Q: What does DFT-HSE06 give for a neutral Pt antisite on the Ir site in YIrPtSi$_2$ (P4/nmm, #129) (supercell size: 40 atoms, reference: pure elements) (remark: doubtful: it includes the strain energy of another functional's geometry)?
A: The defect formation energy is 0.19 eV.

Task: estimate the DFT-PBEsol result for the (110) surface of La2AuCu (Pmn21) (7.9 Å film).
Answer: E$_{surf}$ 1.04 J/m^2